Simulation summary

1. TiTaAl4 (Cmcm): r²SCAN V/N 15.8 Å3/atom